With MVS, we obtain for a neutral Cd vacancy in MgCdS2 (P-4m2) (32-atom cell) a net spin magnetization integrated over the cell of 1.979 μB and a highest spin moment of any atom of 0.239 μB.

With WC, we obtain for Cs₅Nb₂S₄Cl₉ (Immm) a calculated width of the largest electronic gap close to EF of 1.833 eV and a calculated occupied-unoccupied gap of 1.833 eV.

With PBEsol, we obtain for the W_{Ir} defect in Cu3Au-type TiIr₃ (dopant: W, 16.7%) an electronic DOS in a window of about ±0.4 eV centered on the Fermi energy of 0.828 states/eV per atom.

Calculations on CsMnInCl₆ (P312) with r²SCAN yield a highest spin moment of any atom of 4.573 μB.

Calculations on TiTaPtAl₃ (Amm2) with r²SCAN yield an electronic DOS in a window of about ±0.4 eV centered on the Fermi energy of 0.445 states/eV per atom.

Calculations on PdCo₇Si₂Ge₂ (Pm) with r²SCAN yield a unit cell dimension a of 5.068 Å, a unit cell dimension b of 3.788 Å and a unit-cell edge length c of 7.135 Å.

With PBEsol, we obtain for VPd5As (P4/mmm) an electronic DOS in a window of about ±0.4 eV centered on the Fermi energy of 0.777 states/eV per atom, a DOS spin polarization near EF of 62.27 % and a highest spin moment of any atom of 1.632 μB.

With HSE06, we obtain for a (010)-oriented surface of TaSn₂ (Fddd) (4.9 Å thick) (remark: doubtful: it includes the strain energy of another functional's geometry) a specific surface energy of 1.2 J/m².

Calculations on the Bᵢ (q = 0) defect in Mo₇Ag (P4/mmm) (supercell of 32 atoms) with r²SCAN yield a maximum host-atom displacement of 0.459 Å.

Calculations on InGa₃P₂Sb₂ (C2) with HLE16 yield a direction-averaged hole mass mh (harmonic mean) of 0.120 m₀.

Calculations on W substituting for V in alpha-Cu3V2O8 (P-1) (1 in 4) with r2SCAN+rVV10 yield a net spin magnetization integrated over the cell of 5 μB and a highest spin moment of any atom of 0.629 μB.

With OFR2, we obtain for S substituting for O in Hf3ZrO (Pm-3m) (1 in 8) (remark: doubtful: it includes the strain energy of another functional's geometry) a ΔE_sub of 3.2 eV.

Calculations on a (100)-oriented surface of TiCoAl (I4mm) (5.6 Å thick) with BEEF-vdW yield a net magnetization of 0.5 μ_B/atom.

With SevenNet-0 (machine-learned potential), we obtain for BaSb2AlGaO7 (R3) a V/N of 18 Å3/atom.

With r²SCAN, we obtain for a (110)-oriented surface of RhCo₂Ni (P4mm) (7.2 Å thick) a mean NN distance of 2.425 Å, an extent of the slab's atomic coordinates along the surface normal of 5.620 Å and a shortest interatomic distance of 2.379 Å.

With MACE-MPA-0 (machine-learned potential), we obtain for Sr2Pb2SiGe (Pmn21) a G_VRH of 11.18 GPa, a Hill-averaged Young's modulus of 30.58 GPa, a largest normal-mode wavenumber at the simulation cell's Brillouin-zone center of 184.6 cm^-1, an excess enthalpy over a mechanical mixture of Pnma SrPbSi and Pnma SrPbGe of -1.747 meV atom⁻¹, an isotropic Poisson ratio (VRH) of 0.367 and a longitudinal sound speed in the polycrystalline material of 2.858 km/s.